Computed values

Compound, Symmetry, Theory, Remark, Result
MgHfIrAl, F-43m, DFT (r2SCAN), -, magnetic moment per atom 0.00 μB/atom
Li8Mn3Sn4O15, Cm, "r²SCAN+U, by a search for non-collinear orders", -, total magnetic moment allowing for noncollinear order 0.00 μB per formula unit
Mg2Ti2Se5, P1, r²SCAN+rVV10, -, ΔEf -1.38 eV atom⁻¹
PtV2Te3, P3m1, r²SCAN+rVV10, -, volume per atom 23.6 Å³/atom
Mn2Co3Si, Cmmm, DFT (r2SCAN), -, magnetic moment per atom 1.52 μB/atom
Ti2RuO6, P-421m, DFT (r2SCAN), -, ΔEf -2.60 eV atom⁻¹
Bi4O5S, P4/mmm, r²SCAN+rVV10, -, magnetic moment per atom 0.00 μB/atom
MnScO3, Cc, DFT (r2SCAN), not an altermagnet, maximum spin polarization of the current over all directions 0.00 %; maximum altermagnetic splitting ΔE_max 0.00 eV; avg. altermagnetic splitting ΔE_avg 0.000 eV